Computed values

* Zr2Ni3Ga in P6_3/mmc: DFT (r2SCAN) optical dielectric constant (real part, 633 nm) -3.4, imaginary part of the dielectric function at 633 nm 26
* RaAsS3 in P2_1/c: r2SCAN+rVV10 ΔH_f -1.14 eV per atom